First-principles data

amorphous Ta2O5 with 4.7 OH/nm², reaction BuPO3H2 → O2P(OH)Bu* + H* (by O-H scission; BuPO3H2 = butylphosphonic acid), 1.27 nm² cell, gas at 10 Pa / transition-state theory on rev-vdW-DF2//r2SCAN+rVV10 (remark: this method missed its lab check on sticking probabilities; one patch of a glass that a learned potential made; the slab has a lower form; with estimated vibrations) / log10 of the rate constant of the reaction from the adsorbed state in s⁻¹ (250 °C) 11.2
gas-phase dissociative ionization e⁻ + Ge(OMe)2 → Ge(OMe)⁺ + OCH3 + 2 e⁻ / B2GP-PLYP-D3(BJ)//ωB97X-D3(BJ) (remark: not checked against measurements) / thermochemical threshold energy at 0 K 10.41 eV
Hf(NH)Cl4* dissociation into HfCl4* and NH* on the Hf/N-terminated HfN(100) surface / r2SCAN+rVV10//rev-vdW-DF2 (remark: the same calculation in rev-vdW-DF2 missed its lab check; the program warned about an electronic state; the barrier may be too low, as DFT didn't follow the whole path) / activation barrier from the adsorbed reactant 2.12 eV
AlHCl_ads on ruthenium (0001) / optB88-vdW//rev-vdW-DF2 (remark: the same calculation in rev-vdW-DF2 missed its lab check) / formation energy (against Al(s) and HCl(g)) -3.30 eV
hexagonal SiC [P6_3mc], 4H polytype, in compression along [2-1-10], other stresses relaxed / r2SCAN meta-GGA / transverse strain (along [0001], at 12% compressive strain) 0.7 % / transverse strain (along [0001], at 14% compressive strain) 0.7 % / transverse strain (along [0001], at 16% compressive strain) 0.8 %
interstitial fluorine in low-density amorphous InGaZnO4 (4.75 g/cm³), charge -1, as a fluoride ion, with F bonded to Zn at 1.95 Å, In at 2.25 Å / r2SCAN meta-GGA (remark: a learned potential made the glass) / highest harmonic wavenumber of the defect's atoms, with the host held 376 cm-1 / Bader charge of that F -0.78 e
gaseous Ru(acac)2(CO), name: bis(acetylacetonato)(carbonyl)ruthenium / ωB97M-V//ωB97X-D3(BJ) (remark: not checked against measurements) / vertical ionization energy 7.30 eV / adiabatic ionization energy 6.97 eV / adiabatic electron affinity 1.07 eV
Ti(CH3NCH2)(N(CH3)2)3 adsorbed on Si-terminated C49-TiSi2(021) (axes a < c < b) / RPBE//rev-vdW-DF2 (remark: the same calculation in rev-vdW-DF2 missed its lab check) / formation energy (against Ti(s), CH4(g), NH3(g) and H2(g)) 8.37 eV
BuSH adsorbed on bare Co(0001), coverage 1.19 per nm², reacted: split into C4H9S (on Co) and H (on Co), 1 S-H bond opened / vdW-DF2 (remark: the same calculation in r2SCAN+rVV10 missed its lab check; other products may be lower) / reactive adsorption energy from the gas (negative if exothermic) -1.48 eV
Ir_2/F:Si(100)-(2×1), each dimer atom singly F-capped, lowest form found, including any reaction with the surface / rev-vdW-DF2 (remark: the same calculation in r2SCAN+rVV10 missed its lab check; an atom lies within the surface; it reacts with the surface, and a lower structure may well be missing) / binding energy per atom against isolated adatoms (positive if bound) 0.16 eV / energy per atom relative to the bulk metal 1.35 eV / binding energy per atom against free atoms (positive if bound) 6.36 eV
a free-standing (01-12) film of 3 cation layers cut from α (corundum, R-3c) Al2O3, indexed on a 4.8 × 4.8 × 13.0 Å cell, bare / r2SCAN+rVV10 (remark: not checked against measurements) / mean bond length of O bound to 3 cations (at the face with the lower vacuum level) 1.84 Å / mean Bader charge of O bound to 3 cations (at the face with the lower vacuum level) -1.65 e / mean bond length of O bound to 4 cations (at the face with the lower vacuum level) 1.93 Å / mean Bader charge of O bound to 4 cations (at the face with the lower vacuum level) -1.68 e
gas-phase dissociative electron attachment e⁻ + PdCp(NH2) → PdCp + NH2⁻ / PBE0-D3(BJ)//ωB97X-D3(BJ) (remark: not checked against measurements; a structure keeps a stray imaginary mode) / thermochemical threshold energy at 0 K 1.70 eV
a-InGaZnO (In:Ga:Zn = 3:2:1), H atom (of a hydroxyl; nearest O at 0.972 and 2.04 Å; its O has Ga at 1.88 Å (which has 5 O), In at 2.42 Å (5 O)) at interstitial H (charge -1; as a hydroxyl; nearest metals Ga at 2.4 Å, In at 2.8 Å, In at 2.9 Å, In at 3.1 Å and Ga at 3.1 Å) / HSE06 on r2SCAN geometries (remark: such values missed their lab check, which had only other elements; a learned potential made the glass; metals trap two of the electrons, and in HSE06 such forms are almost never as stable as charge +1; includes a lasting rearrangement of the glass) / quadrupole coupling C_Q of ²H 0.278 MHz / field-gradient asymmetry η 0.04
Sb_i in amorphous Si3N4, charge 0, mean over cells' lowest sites / r2SCAN meta-GGA (remark: this method missed its lab check; a learned potential made the glass; the guest binds to a flaw of the glass in some cells) / distance from Sb to its nearest atom 2.18 Å
gaseous GaCl3(OMe2), name: trichloro(dimethyl ether)gallium / B2GP-PLYP-D3(BJ)//ωB97X-D3(BJ) (remark: not checked against measurements) / vertical ionization energy 10.89 eV / adiabatic ionization energy 10.15 eV / adiabatic electron affinity (the anion is in loosely held pieces) 1.01 eV / anion vertical detachment energy (the anion is in loosely held pieces) 3.38 eV
amorphous In2O3, O atom (neighbours In at 2.15 Å (which has 6 O), In at 2.18 Å (5 O), In at 2.23 Å (4 O), In at 2.43 Å (5 O); 2.9 Å from the defect) at an O vacancy (charge +1; the missing O was bonded to 3 In; nearest metals In at 1.9 Å, In at 2.0 Å, In at 2.9 Å, In at 3.6 Å and In at 3.7 Å) / HSE06 on r2SCAN geometries (remark: not checked against measurements; a learned potential made the glass; it may ionize in a larger cell; this form is never the stable one in HSE06) / isotropic ¹⁷O hyperfine coupling -49.4 MHz / principal ¹⁷O hyperfine value (smallest in size) -40.5 MHz / principal ¹⁷O hyperfine value (middle in size) -40.8 MHz / principal ¹⁷O hyperfine value (largest in size) -67.0 MHz
gaseous WF4Cl2, name: dichlorotetrafluorotungsten / ωB97M-V without VV10//ωB97X-D3(BJ) (remark: not checked against measurements) / mean static electronic polarizability 11.8 Å³
PH3 adsorbed on AlN(0001), with NH2 on three in four of the top Al atoms and NH3 on the rest, coverage 1.00 per nm², intact / r2SCAN+rVV10 (remark: the slab has an unscreened polarization field) / net Bader charge on the adsorbate 0.00 e / vacuum level shift on adsorption -0.01 eV
perovskite SrTiO3/CaHfO3 (111) superlattice, 2 and 2 cation planes in turn, stress-free, space group R3, pseudocubic axes a ≤ b ≤ c / r2SCAN+rVV10 (remark: not checked against measurements; the cell is polar, so this may be a frozen ferroelectric's response; omits the quantum motion that keeps real SrTiO3 non-polar) / ionic polarization from formal charges 26.7 μC/cm²
clean (111) surface of copper, bis(ethylcyclopentadienyl)ruthenium adsorbed on a full inhibitor layer of butylphosphonic acid (bound by BuPO3H2 → PC4H10O3* + ½ H2; 5.4 per nm²), less one molecule per cell,, 1.48 nm² cell, gas at 10 Pa / transition-state theory on rev-vdW-DF2//r2SCAN+rVV10 (remark: not checked against measurements; the reference layer relaxed to a lower form; with estimated vibrations) / log10 of the equilibrium fractional coverage by the intact molecule, ignoring reactions (250 °C) -11.0
Br⁻ formation from gaseous SiHBr3 by electron-induced ion-pair dissociation, leaving SiHBr2⁺ / ωB97M-V//ωB97X-D3(BJ) (remark: not checked against measurements) / thermochemical threshold energy at 0 K 8.18 eV
borophosphosilicate glass (Si28B6P4O75, B:P:Si = 3:2:14), reaction B-O + H2O → B-OH + H-O of one molecule with one B-O bond, at one 1.38 Å bond picked as typical, with the attacked B bonded to 3 O, and the leaving O to 1 B and 1 P at an angle of 142° to the bond / r2SCAN on r2SCAN+rVV10 geometries (remark: not checked against measurements; the glass is a bond-switching model) / energy of the molecule beside the bond before it reacts (relative to the free gas and the empty glass) -0.34 eV
Al-doped rutile TiO2 with 2 Al replacing Ti and 1 O vacancy per 16 formula units, lowest arrangement found, (100) film clamped to the lattice of RuO2, space group P1, the ideal rutile cell's axes / DFT-LDA (remark: not checked against measurements; the rutile cell can't hold a distortion that may lower it; the cell is polar, so this may be a frozen ferroelectric's response; undoped rutile TiO2 comes out much too soft; includes local shifts around the defects) / ionic polarization from formal charges 21.1 μC/cm²
antipolar orthorhombic (Pbca) ZrO2 with Lu on 18.8% of the cation sites and compensating vacancies on 4.69% of the O sites, stress-free, one quasi-random Zr26Lu6O61 cell / r2SCAN meta-GGA (remark: not checked against measurements; the polar phase is strongly distorted; a more distorted form of the stress-free antipolar phase is lower) / energy relative to the polar Pca21 phase -2.3 meV per formula unit